Simulation summary

Q: What does DFT-PBE give for a free-standing 2D crystal of LaScGeI₂?
A: The ΔH_f is -1.3 eV atom⁻¹.

Task: estimate the GLLB-SC result for a free-standing 2D crystal of CuAlTe₂.
Answer: average electron effective mass 0.20 mₑ